First-principles data

tetragonal Pt$_{9}$Co$_{2}$Cr (P4/mmm, no. 123) / r2SCAN + SOC / orbital moment of Co for c-axis magnetisation: 0.049 μ_B / local orbital moment on Co for spin quantisation along the a axis: 0.058 μ_B
tetragonal Ir$_{6}$FeMn (P4/mmm, no. 123) / r2SCAN + SOC / orbital moment of Fe for c-axis magnetisation: 0.105 μ_B / m$_{orb}$(Mn) for M ∥ [110]: 0.074 μ_B / m$_{orb}$(Fe) for M ∥ [110]: 0.103 μ_B
hexagonal Al$_{2}$Fe$_{3}$La (P6/mmm, no. 191) / r2SCAN + SOC / orbital moment of Fe for c-axis magnetisation: 0.050 μ_B / local orbital moment on Fe for spin quantisation along the a axis: 0.059 μ_B
monoclinic MnPSe$_{3}$ (C2/m, no. 12) / r2SCAN + SOC / m$_{orb}$(Mn) for M ∥ b: 0.015 μ_B / manganese orbital moment m$_{orb}$ for the [1 0 0.01] spin direction: 0.015 μ_B
tetragonal MnCu$_{2}$AgS$_{4}$ (I$\bar{4}$2m, no. 121) / r2SCAN + SOC / orbital moment of Mn for c-axis magnetisation: 0.003 μ_B / local orbital moment on Ag for spin quantisation along the a axis: 0.016 μ_B
MnIr6Al5 (Cmmm) / r2SCAN + SOC / m$_{orb}$(Mn) for M ∥ b: 0.043 μ_B / local orbital moment on Mn for spin quantisation along the a axis: 0.044 μ_B
VFeIrGa (F-43m) / r2SCAN + SOC / orbital moment of Fe for c-axis magnetisation: 0.043 μ_B / orbital moment of Ir for c-axis magnetisation: 0.025 μ_B / local orbital moment on Fe for spin quantisation along the a axis: 0.030 μ_B
Co4Al (I4/m) / r2SCAN + SOC / orbital moment of Al for c-axis magnetisation: -0.003 μ_B / local orbital moment on Al for spin quantisation along the a axis: -0.002 μ_B